Calculated properties

CaBiTeO6 in P-31c was studied in HSE, where its max. abs. magnetic moment per Bi atom (within atomic spheres) equals 0.14 Bohr magnetons and its max. abs. magnetic moment per O atom (within atomic spheres) equals 0.13 Bohr magnetons.
Within HSE, MgMnGaO4 (magnesium manganese gallium oxide) in No. 91 is found to have a max. abs. magnetic moment per Mn atom (within atomic spheres) of 3.36 Bohr magnetons.
Sr2MnZrO6 (strontium manganese zirconium oxide) in No. 225 was studied in HSE, where its max. abs. magnetic moment per Mn atom (within atomic spheres) equals 2.59 Bohr magnetons.
FeRhNbO6 (iron rhodium niobium oxide) in No. 102 was studied in HSE, where its max. abs. magnetic moment per Fe atom (within atomic spheres) equals 4.03 Bohr magnetons and its max. abs. magnetic moment per Rh atom (within atomic spheres) equals 0.55 Bohr magnetons.
Within HSE, CoRhNbO6 (cobalt rhodium niobium oxide) in No. 102 is found to have a max. abs. magnetic moment per Rh atom (within atomic spheres) of 0.52 Bohr magnetons and a max. abs. magnetic moment per O atom (within atomic spheres) of 0.10 Bohr magnetons.
Mn5(AsO4)3Cl in No. 176 was studied in HSE, where its max. abs. magnetic moment per Mn atom (within atomic spheres) equals 4.31 Bohr magnetons.
CdMn2Cl6 in C2/m was studied in HSE, where its max. abs. magnetic moment per Mn atom (within atomic spheres) equals 4.51 Bohr magnetons.
Within HSE, KMnBrCl2 in No. 123 is found to have a max. abs. magnetic moment per Mn atom (within atomic spheres) of 4.44 Bohr magnetons.
Within HSE, dittmarite-type KNiPO4·H2O is found to have a max. abs. magnetic moment per Ni atom (within atomic spheres) of 1.73 Bohr magnetons.
Within HSE, Cs3K2HgF9 (cesium potassium mercury fluoride) in No. 164 is found to have a max. abs. magnetic moment per Hg atom (within atomic spheres) of 0.59 Bohr magnetons and a max. abs. magnetic moment per F atom (within atomic spheres) of 0.24 Bohr magnetons.
LaCe(AsO4)2 in No. 119 was studied in HSE, where its max. abs. magnetic moment per Ce atom (within atomic spheres) equals 0.95 Bohr magnetons.
Within HSE, V3W2O12 (vanadium tungsten oxide) in No. 60 is found to have a max. abs. magnetic moment per V atom (within atomic spheres) of 0.69 Bohr magnetons and a max. abs. magnetic moment per W atom (within atomic spheres) of 0.20 Bohr magnetons.
La5Mo4O16 (lanthanum molybdenum oxide) in No. 1 was studied in HSE, where its max. abs. magnetic moment per Mo atom (within atomic spheres) equals 1.59 Bohr magnetons.
FeTaMoO6 (iron tantalum molybdenum oxide) in No. 102 was studied in HSE, where its max. abs. magnetic moment per Fe atom (within atomic spheres) equals 3.40 Bohr magnetons and its max. abs. magnetic moment per Mo atom (within atomic spheres) equals 0.54 Bohr magnetons.
Cu3RuF8 (copper ruthenium fluoride) in No. 5 was studied in HSE, where its max. abs. magnetic moment per Cu atom (within atomic spheres) equals 0.81 Bohr magnetons and its max. abs. magnetic moment per Ru atom (within atomic spheres) equals 0.65 Bohr magnetons.
InZrI6 (indium zirconium iodide) in No. 5 was studied in HSE, where its max. abs. magnetic moment per In atom (within atomic spheres) equals 0.24 Bohr magnetons and its max. abs. magnetic moment per Zr atom (within atomic spheres) equals 0.22 Bohr magnetons.